We ran SCAN on La substituting for Th in ThSiO4 (I41/amd) (1 in 8) and found that its calculated largest gap near EF is 5.545 eV and its calculated electronic gap between occupied and empty levels is 0.000 eV. When the (101) Th2Al surface (I4/mcm) (6.7 Å film) is calculated with r2SCAN meta-GGA, the average DOS within approximately ±0.2 eV of the Fermi level is 1.305 states/eV per atom. We ran PBE+D3(BJ) on a two-dimensional structure of BiSb3Te6 (Cm) (1 layer) and found that its E_vac − E_VBM is 5.01 eV. We ran GGA-PBE on the (010) TiTaSiGe surface (Cm) (5.4 Å film) and found that its mean NN distance is 2.520 Å, its slab thickness between the outermost nuclei is 3.999 Å and its minimum interatomic distance is 2.453 Å. We ran PET-MAD-S 1.6+D3(BJ) (machine-learned potential) on a sheet of Janus SnSSe (P3m1) (3 layers) and found that its energy of cleavage is 0.31 J/m^2. When the (11-20) surface of TiS (P-6m2) (11.3 Å film) is calculated with GGA-PBEsol, the mean NN distance is 2.419 Å, the slab thickness between the outermost nuclei is 9.967 Å and the minimum interatomic distance is 2.381 Å. We ran GGA-PBEsol on a neutral vacancy on the silicon sublattice in willemite-II Si3N4 (I-43d) (28-atom cell, Si-rich) and found that its E_f is 10.82 eV. We ran HSE06@PBE on the (10-10) Ge3Si surface (P63mc) (10.2 Å film, hydrogen-capped) and found that its EA is 3.29 eV. When a two-dimensional structure of HfTiS2Se2 (Cm) (2 layers) is calculated with DFT-LDA (remark: doubtful), the WF is 5.72 eV. We ran PET-OMat-S (machine-learned potential) on the (110) surface of rock-salt MnO (Fm-3m) (6.3 Å film) (remark: not the ground state) and found that its specific surface energy is 1.31 J/m^2. We ran r²SCAN+D3(BJ) on Na3LiBr2Cl2 (Cmm2) and found that its mixing energy relative to Na3LiBr4 and Na3LiCl4 in the P-43m structure is 2.301 meV per atom. When the (010) surface of TaWMo (Fmm2) (4.6 Å film) is calculated with GGA-PBE, the WF is 4.57 eV. When a neutral Nb-on-Hf antisite (site 2 of 3) in Hf5Nb3N8 (P2/m) (32-atom cell) is calculated with revPBE, the average DOS within approximately ±0.4 eV of the Fermi level is 0.288 states/eV per atom. When Zr substituting for Ta in ScTaC2 (R-3m) (1 in 7) is calculated with PET-OMAD-S (machine-learned potential), the energy of substitution is 0.41 eV. When a two-dimensional structure of HfZrS4 (C2/m) (2 layers) is calculated with r²SCAN+D3(BJ), the EA is 5.25 eV. We ran DFT-LDA on the (11-20) surface of Pb5Se4Te (R-3m) (8.7 Å film) and found that its EA is 4.08 eV. When ScGaN2 (P3m1) is calculated with GGA-PBE, the E_form is -1.00 eV per atom. We ran TPSS on β-Li5AlO4 and found that its calculated direct band gap is 5.237 eV. When the (11-20) Ga2AlN3 surface (P3m1) (4.7 Å film) is calculated with GGA-PBEsol, the specific surface energy is 2.17 J/m^2. We ran HSE06 hybrid DFT on TiBr3Cl (C2) (remark: doubtful: it includes the strain energy of another functional's geometry) and found that its mixing energy relative to TiCl4 and TiBr4 in the C2/c structure is 2.696 meV per atom. When a neutral vacancy on the carbon sublattice (site 1 of 3) in Zr2W2C3 (R3m) (28-atom cell) is calculated with r2SCAN meta-GGA, the mean outward NN displacement Δr around the defect is 0.014 Å and the maximum atomic displacement in the host lattice is 0.043 Å. We ran SCAN on a two-dimensional structure of Bi2Sb2SeSTe4 and found that its calculated Eg is 0.84 eV. We ran r2SCAN meta-GGA on neutral interstitial calcium in CaBe2As2 (P-3m1) (45-atom cell) and found that its maximum atomic displacement in the host lattice is 0.247 Å. We ran GGA-PBE on W2MoN3 (P3m1) and found that its average DOS within approximately ±0.4 eV of the Fermi level is 0.683 states/eV per atom. When the (11-20) InGaAsSb surface (R3m) (8.8 Å film) is calculated with GGA-PBE, the E_vac − E_VBM is 4.73 eV. We ran PET-OMAD-S (machine-learned potential) on Hg2Zn2Se2TeS (R3m) and found that its V/N is 26.0 Å3/atom. We ran AM05 on indium-site tin (site 2 of 3) in In6As5N (P31m) (1 in 18) and found that its calculated electronic gap between occupied and empty levels is 0.000 eV. We ran r²SCAN+rVV10 on a two-dimensional structure of GeAsSe (Pnna) (1 layer) and found that its E_vac − E_VBM is 5.94 eV. When Al4InAs3Sb2 (Cm) is calculated with GGA-PBEsol, the In–neighbour distance averaged over the 4 closest atoms is 2.640 Å and the Al–neighbour distance averaged over the 4 closest atoms is 2.561 Å. We ran GGA-PBE on the (100) RhNiAs surface (P4/nmm) (3.6 Å film) (remark: doubtful: it includes the strain energy of another functional's geometry) and found that its specific surface energy is 1.31 J/m^2. Experimentally, Si0.5Ge0.5 (alloy, amorphous) has an optical gap of 1.45 eV (film, hydrogenated a-Si,Ge:H, about 50 at.% Ge, glow discharge, Tauc plot). We ran HSE06 hybrid DFT on SiGe (P2/m) and found that its calculated largest gap near EF is 1.179 eV and its calculated electronic gap between occupied and empty levels is 1.179 eV. We ran DFT-LDA on Sb4SeS2Te3 (P1) (remark: doubtful: the gap is so narrow that the bands may be inverted) and found that its electron effective mass m* is 0.17 m₀.